Sc4PdAg [Cmmm, No. 65] | PBEsol | bulk elastic modulus: 74 GPa